{"formula": "Li2Ni3O6", "sg": "C2/m, No. 12", "xc": "r²SCAN", "bulk modulus [GPa]": 116}
{"formula": "Al2SnSe4", "sg": "C2/c, No. 15", "xc": "r2SCAN+rVV10", "net moment [μB/atom]": 0.00}
{"formula": "TiTcSi", "sg": "Pnma", "case": "(101) surface", "xc": "r²SCAN", "surface energy [J/m2]": 2.32}
{"formula": "MnFe2Al2", "sg": "Cmmm", "case": "(311) surface", "xc": "r²SCAN", "surface energy [J/m2]": 1.86}
{"formula": "KAg3Zn2Cl8", "sg": "P-43m", "xc": "r²SCAN", "energy of formation [eV/atom]": -1.16}
{"formula": "CsNb8O14 (001) surface", "sg": "C2/m, No. 12", "xc": "the study of adsorption in HSE06+D4 (starting from r2SCAN's structures)", "adsorption energy of CO by HSE06+D4 [eV]": -0.97}
{"formula": "WRh3", "sg": "P63/mmc, No. 194", "xc": "r²SCAN", "shear modulus [GPa]": 148, "Young's modulus [GPa]": 383}
{"formula": "Mg2Si2AsP3", "sg": "C2, No. 5", "xc": "r²SCAN", "remark": "no self-trapped carrier was found", "hole self-trapping energy [eV]": 0.00}
{"formula": "LiCuZnGeS4", "sg": "I-4", "xc": "r²SCAN", "volume [Å³/atom]": 19.2}
{"formula": "Fe7B2", "sg": "Cmmm, No. 65", "xc": "r²SCAN", "density [g/cm³]": 7.50, "cohesive energy [eV/atom]": 5.15, "states at Fermi level [per eV per atom]": 0.43}
{"formula": "tritin tetraoxide (Sn3O4)", "sg": "P42/mbc, No. 135", "xc": "r²SCAN", "density [g/cm³]": 5.95, "cohesive energy [eV/atom]": 4.59}
{"formula": "CuSb2Te", "sg": "P-3m1, No. 164", "xc": "r2SCAN+D4", "density [g/cm³]": 6.61, "energy above competing phases [meV/atom]": 30, "states at Fermi level [per eV per atom]": 0.54}
{"formula": "Ba2Au3Zn", "sg": "P6/mmm", "xc": "r²SCAN", "density [g/cm³]": 9.15, "energy above competing phases [meV/atom]": -1, "cohesive energy [eV/atom]": 3.35, "states at Fermi level [per eV per atom]": 0.62}
{"formula": "NiFeTi2O6", "sg": "P-1", "xc": "r2SCAN+U", "calculated least direct gap [eV]": 1.64}
{"formula": "MnHfO3", "sg": "R3c, No. 161", "xc": "r2SCANh", "calculated least direct gap [eV]": 4.27, "calculated band gap with spin-orbit coupling [eV]": 4.23, "density [g/cm³]": 7.83, "energy above competing phases [meV/atom]": 16}
{"formula": "BaTb2O4", "sg": "P21/m, No. 11", "xc": "r²SCAN", "volume [Å³/atom]": 15.8}